Calculated properties

monoclinic HfO2(010) between TiN(001) electrodes, O atom (bonded to 1 Ti at 1.79 Å and 1 Hf at 1.99 Å with an angle of 148°; bonded to the added Ti; 4.2 Å into the monoclinic HfO2(010) from the electrode's outer plane) at Ti on Hf's site (3.3 Å into the monoclinic HfO2(010) from the electrode's outer plane) in a stack by r2SCAN ΔSCF (remark: atoms' shifts narrowly missed their lab check; one small model of the interface; the stack has a lower, rebuilt form; includes a wider rearrangement of the stack) => change in the same atom's O 1s binding energy on introducing the defect 0.17 eV